Calculated properties

| Crystal | Space group | Theory | Average volume per atom [Å3/atom] |
|---|---|---|---|
| ordered In<sub>0.5</sub>Ga<sub>0.5</sub>Sb<sub>0.5</sub>As<sub>0.5</sub> | #129 | HISS | 23.6 |